Calculated properties

When the band of the rock of CH3 bonded to C (mixed with the N-C stretch of CH2 bonded to C and N; C-C stretch of CH3 bonded to C; the 2nd highest in wavenumber of 3 such; one mode per cell) at the reacting site after the step Hf(NEtMe)4 → Hf(NEtMe)3* + NEtMe* on Ge(100)-p(2×2) (clean, buckled dimers) (computational cell 1.3 nm² in area) is calculated with DFT (PBEsol) (remark: not checked against measurements; another conformer than in r2SCAN+rVV10; the product may have lower forms), the infrared intensity (per cell, field normal to the surface) is 4.9 km/mol.

When the band of the bend of OH bonded to Al (mixed with the torsion of OH2 bonded to Al; Al-O stretch of OH bonded to Al; the lower in wavenumber of 2 such; 5 modes per cell) on AlN(0001) with 0.75 ML OH and 0.25 ML H2O on the top-layer Al atoms (computational cell 1.0 nm² in area) is calculated with DFT (PBEsol) (remark: not checked against measurements; the slab has an unscreened polarization field), the infrared intensity (per cell, field normal to the surface) is 150 km/mol.

When the band of the antisymmetric deformation of CH3 bonded to Mo and Si (the higher in wavenumber of 2 such; 2 modes per cell) at the reacting site before the step F* + SiMe3* → SiMe3F (earlier: SiMe3F dissociates at its bond to F) on clean Mo(110) (computational cell 1.1 nm² in area) is calculated with rev-vdW-DF2 (remark: not checked against measurements), the infrared intensity (per cell, field normal to the surface) is 0.2 km/mol.

We ran DFT (PBEsol) on the band of the antisymmetric B-O stretch of OH bonded to B (one mode per cell) at the reacting site before the step B-O-H* + HfCl4 → B-O-HfCl3* + HCl (earlier: BCl3 binds at O-H and loses Cl as HCl, then H2O replaces the grafted group's Cl with OH, releasing HCl (twice)) on α-cristobalite SiO2(101) with 4.9 single silanols per nm² (1.6 nm² cell) (remark: not checked against measurements; rough, from few k-points) and found that its infrared intensity (per cell, summed over both in-plane directions) is 500 km/mol.

When the band of the Hf-N stretch of N bonded to two C and Hf (one mode per cell) at the reacting site before the step N-Hf(NH2)(NEtMe)2* + NH3 → N-Hf(NH2)2(NEtMe)* + HNEtMe (earlier: Hf(NEtMe)4 binds at N-H and loses NEtMe as HNEtMe, then NH3 replaces the grafted group's NEtMe with NH2, releasing HNEtMe) on β-Si3N4(0001) with NH2 and NH coverages of 6.0 and 6.0 nm⁻² (computational cell 1.5 nm² in area) is calculated with r2SCAN+rVV10 (remark: not checked against measurements; less sure, as it couples to atoms that were held), the infrared intensity (per cell, field normal to the surface) is 0.0 km/mol.

When the band of the Hf-N stretch of NH bonded to Hf and Si (one mode per cell) at the reacting site after the step N-H* + HfCl4 → N-HfCl3* + HCl on dimerized Si(100)-(2×1) slab with one Si–NH2 and one Si–H bond per dimer (all Si–NH2 on the same side of the row) (computational cell 1.2 nm² in area) is calculated with DFT (PBEsol) (remark: not checked against measurements; the product may have lower forms), the infrared intensity (per cell, field normal to the surface) is 0.1 km/mol.

We ran rev-vdW-DF2 on the band of the antisymmetric P-H stretch of PH2 bonded to Si (one mode per cell) at the reacting site after the step PH3(g) → PH2* + H* (at the two atoms of one dimer (bare Si and bare Si)) on clean Si0.25Ge0.75(001)-2×1 (2.5 nm² cell) (remark: not checked against measurements; the product may have lower forms) and found that its infrared intensity (per cell, field normal to the surface) is 2.9 km/mol.

We ran rev-vdW-DF2 on the band of the C-H stretch of CH3 bonded to N (the 2nd highest in wavenumber of 4 such; 4 modes per cell) at the reacting site after the step Ti(NMe2)4 → Ti(NMe2)3* + NMe2* on clean Ru(0001) (computational cell 1.0 nm² in area) (remark: not checked against measurements; the product may have lower forms) and found that its infrared intensity (per cell, field normal to the surface) is 40 km/mol.

When the band of the symmetric Hf-O stretch of O bonded to Hf and two Sn (mixed with the skeletal bend at Sn bonded to six O; one mode per cell) at the reacting site after the step HfCl4 → HfCl3* + Cl* on adsorbate-free rutile SnO2(110) (computational cell 1.3 nm² in area) is calculated with rev-vdW-DF2 (remark: not checked against measurements; the product may have lower forms), the infrared intensity (per cell, field normal to the surface) is 58 km/mol.

We ran r2SCAN+rVV10 on the band of the Hf-O stretch of OH bonded to Hf and Zr (one mode per cell) at the reacting site after the step O-H* + ZrCl4 → O-ZrCl3* + HCl on (-111) facet of monoclinic HfO2 hydroxylated to 2.3 terminal and 2.3 bridging OH sites per nm² (computational cell 1.3 nm² in area) (remark: not checked against measurements; the product may have lower forms; less sure, as it couples to atoms that were held) and found that its infrared intensity (per cell, field normal to the surface) is 8.5 km/mol.

When the band of the Ga-O stretch of O bonded to Ga and Si (mixed with the antisymmetric Si-Cl stretch of Cl bonded to Si; one mode per cell) at the reacting site before the step O-H* + O-Si(SiCl3)Cl2* → (O)2Si(SiCl3)Cl* + HCl (earlier: Si2Cl6 binds at O-H and loses Cl as HCl; SiCl3 = trichlorosilyl) on a-InGaZnO4 terminated by OH at an areal density of 6.9 nm⁻² (computational cell 1.2 nm² in area) is calculated with rev-vdW-DF2 (remark: not checked against measurements; one small patch, and a learned potential made the glass), the infrared intensity (per cell, field normal to the surface) is 28 km/mol.

We ran r2SCAN+rVV10 on the band of the symmetric Ga-C stretch of CH3 bonded to Ga (one mode per cell) at the reacting site after the step GaMe3 → GaMe2* + Me* on clean Ir(111) (computational cell 1.0 nm² in area) (remark: not checked against measurements; the product may have lower forms) and found that its infrared intensity (per cell, field normal to the surface) is 2.9 km/mol.

When the band of the rock of CH2 bonded to C and S (mixed with the rock of CH3 bonded to C; one mode per cell) at the reacting site after the step EtSH → SEt* + H* (EtSH dissociates at a bond to H) on clean W(110) (computational cell 1.1 nm² in area) is calculated with r2SCAN+rVV10 (remark: not checked against measurements; the product may have lower forms), the infrared intensity (per cell, field normal to the surface) is 0.0 km/mol.

We ran DFT (PBEsol) on the band of the O-H stretch of OH bonded to two La (one mode per cell) at the reacting site after the step O-H* + MoO2Cl2 → O-MoO2Cl* + HCl on hydroxylated hexagonal La2O3(0001), with 10.0 OH per nm² (1.2 nm² cell) (remark: not checked against measurements; one of several forms of this termination; the product may have lower forms; rough, from few k-points) and found that its infrared intensity (per cell, summed over both in-plane directions) is 20 km/mol.

We ran r2SCAN+rVV10 on the band of the Si-O stretch of O bonded to three Al and Si (mixed with the symmetric Al-O stretch of O bonded to three Al and Si; one mode per cell) at the reacting site after the step SiMe3(NMe2) → SiMe3* + NMe2* on bare α-Al2O3(0001) (1.4 nm² cell) (remark: not checked against measurements; other bonds also changed, which the equation doesn't show; the product may have lower forms; less sure, as it couples to atoms that were held) and found that its infrared intensity (per cell, field normal to the surface) is 150 km/mol.

We ran r2SCAN+rVV10 on the band of the W-O stretch of O bonded to Hf and W (one mode per cell) at the reacting site after the step HfCl4 → HfCl3* + Cl* on WO3(001) (monoclinic, clean surface) (computational cell 1.1 nm² in area) (remark: not checked against measurements; the product may have lower forms) and found that its infrared intensity (per cell, field normal to the surface) is 95 km/mol.